Computed values

Compound & Case & Functional & Remark & Segregation energy from the same defect in bulk TiSi2 (negative if bound) [eV] \\
\hline
diffusion of the pair of substitutional S and a vacancy on Ti sites along the (131) twin boundary in C54 TiSi2 & with a the shortest axis and c the longest & r²SCAN & not checked against measurements; may depend on the cell's width; the defect's lowest form includes an antisite, and might come apart & -1.91 \\